DFT results

1. HfTiO4 (P21212), interstitial Cu: the study of a defect (r2SCAN, against HSE06's band edges, with one trapped carrier's self-interaction removed) defect's formation energy in mid-gap, under the growth that favours it 0.52 eV, interstitial's formation energy in mid-gap, from its element 0.52 eV
2. Ca1 Ge3 Ir1 (No. 107): r²SCAN energy of formation -0.54 eV per atom
3. Ir5 La1 Si2 (No. 71), (103) facet: the study of adsorption in HSE06+D4 (starting from r2SCAN's structures) adsorption energy of H by HSE06+D4 -1.02 eV, adsorption energy of CO by HSE06+D4 -2.53 eV, adsorption energy of H less that of CO by HSE06+D4 1.51 eV
4. WC-type ZrS (P-6m2): r2SCAN+rVV10 computed band gap 0.00 eV [expt.: ZrS (NaCl type, Fm-3m): band gap 0 eV (a metal, no gap)]